Simulation summary

formula & symmetry & system & functional & result \\
\hline
rock salt indium(II) telluride & - & -1% uniaxial strain along [111] & GGA-PBEsol & density of states within about 0.2 eV of the Fermi energy 0.459 states/eV per atom; mean Fermi velocity ⟨v$_{F}$⟩ 10.13 10⁵ m/s; E$_{strained}$ − E$_{unstrained}$ 0.364 meV/atom; uniaxial stress (tension positive) -0.385 GPa \\
Rh2Cu3 & R-3m & +1.5% biaxial strain in the (0001) plane & HSE06 hybrid DFT & density of states within about 0.2 eV of the Fermi energy 0.576 states/eV per atom; E$_{strained}$ − E$_{unstrained}$ 5.857 meV/atom; half-trace of the in-plane stress tensor (compression negative) 4.763 GPa \\